| formula | case | functional | remark | C_Q(¹⁷O) [MHz] |
|---|---|---|---|---|
| amorphous InGaZnO<sub>4</sub> | O atom (bonded to 3 In; 3.20 Å from the defect) at an O vacancy (charge +2; the missing O was bonded to 2 In and 1 Ga; nearest metals In at 2.3 Å, Ga at 2.9 Å, In at 3.0 Å, Ga at 3.7 Å and Ga at 3.8 Å) | HSE06 on r2SCAN geometries | such values missed their lab check; a learned potential made the glass; the sign means little, as η is near 1 | 4.52 |